deposition of rhodium on Rh(100) by thermal ALD cycles of Rh(CF3COCHCOCF3)(CO)2/O2, doses: 10 Pa for 2 s then 100 Pa for 10 s, with 5 s purges, hfac: hexafluoroacetylacetonate; a mean-field microkinetic model on rev-vdW-DF2 (worse than guessing on published processes) (remark: this model missed its lab check; depends on steps whose barriers are unknown; the model has no sink for the precursor's carbon, so any that stays limits growth; saturation is unsure, as dense layers rebuild the surface; no growth of Rh; that may be false, as this functional puts deposition too far uphill); net Rh atom uptake per ALD cycle at 300 °C 0.14 atoms/nm²; net Rh atom uptake per ALD cycle at 400 °C 0.00 atoms/nm²
Si(111) surface with each topmost Si atom capped by a single OH, etch step (*Si)3Si(OH) + HF(g) → (*Si)2SiF(OH) + *SiH (HF breaking the Si-Si back bond), 1.15 nm² cell; r2SCAN+rVV10; change Δp in the outward component of the cell's electric dipole moment from the starting surface to the final state with products adsorbed -0.20 e Å